bulk solid HfF$_4$ (space group C2/c), etch reaction HfF4(s) + 4 HCOOH(g) → Hf(HCOO)4(g) + 4 HF(g) by ωB97M-V//r2SCAN+rVV10 (remark: only r2SCAN+rVV10 has a lab check's verdict) -> overall reaction energy per removed atom 3.25 eV
bulk solid AlF$_3$ (space group R-3c), etch reaction AlF3(s) + 2 Hacac(g) → AlF(acac)2(g) + 2 HF(g) by rev-vdW-DF2//r2SCAN+rVV10 (remark: only r2SCAN+rVV10 has a lab check's verdict) -> overall reaction energy per removed atom 1.96 eV
ScF$_3$(100) surface at a six-coordinate site, reaction Sc* + 3 F* + Al(CH3)3(g) → Sc vacancy + ScF2(CH3)(g) + AlF(CH3)2(g) at a top Sc atom (originally bonded to 6 F), A = 1.62 nm² per surface cell by r2SCAN+rVV10 (remark: this method missed its lab check on which materials etch; includes a rearrangement of the surface; the vacancy's form may be peculiar to r2SCAN+rVV10) -> overall reaction energy per removed atom 5.06 eV
bulk solid InF$_3$ (space group R-3c), etch reaction InF3(s) + 2 H2(g) → InH2F(g) + 2 HF(g) by rev-vdW-DF2//r2SCAN+rVV10 (remark: only r2SCAN+rVV10 has a lab check's verdict) -> overall reaction energy per removed atom 3.44 eV
amorphous HfO2 with 6.7 F per nm², reaction Hf* + 4 F* + NH3(g) → Hf vacancy + HfF4(NH3)(g) at a top Hf atom (originally bonded to 5 F and 1 O), 1.19 nm² cell by r2SCAN+rVV10 (remark: not checked against measurements; one patch of a glass that a learned potential made; the surface is metastable, as it has a lower form) -> overall reaction energy per removed atom 3.19 eV
bare MgO(100), reaction Mg* + 2 Hacnac(g) → Mg vacancy holding 2 H + Mg(acnac)2(g) (acnac = 4-iminopent-2-en-2-olate) at a top Mg atom (originally bonded to 5 O), 1.41 nm² cell by ωB97M-V//r2SCAN+rVV10 (remark: r2SCAN+rVV10 missed its lab check on which materials etch) -> overall reaction energy per removed atom 0.54 eV
HfF$_4$ (100) surface, reaction Hf* + 4 F* + HI(g) → Hf vacancy + HfF3I(g) + HF(g) at a top Hf atom (originally bonded to 6 F), A = 1.52 nm² per surface cell by rev-vdW-DF2//r2SCAN+rVV10 (remark: r2SCAN+rVV10 missed its lab check on which materials etch) -> overall reaction energy per removed atom 3.05 eV
bulk solid PbF$_2$ (space group Fm-3m), etch reaction PbF2(s) + 2 Hhfac(g) → Pb(hfac)2(g) + 2 HF(g) by HSE06-D3(BJ)//r2SCAN+rVV10 (remark: only r2SCAN+rVV10 has a lab check's verdict) -> overall reaction energy per removed atom 1.71 eV